Simulation summary

| Formula | Space group | Functional | r2SCAN volume at 300 K including vibrational effects [Å^3/atom] |
|---|---|---|---|
| GaSiO3 | P-31m | r2SCAN, at 300 K with vibrations | 11.52 |
| CeHf3O8 | P1 | r2SCAN, at 300 K with vibrations | 11.92 |
| D03 Fe3Co | Fm-3m | r2SCAN, at 300 K with vibrations | 11.56 |
| ordered NiGe0.125Si0.875 | P-1 | r2SCAN, at 300 K with vibrations | 12.21 |